Computed values

[PBEsol] wurtzite magnesium telluride, (10-10) plane strained biaxially by +1.5% (remark: without LO-TO splitting): highest-frequency Γ mode without LO–TO splitting = 258 cm-1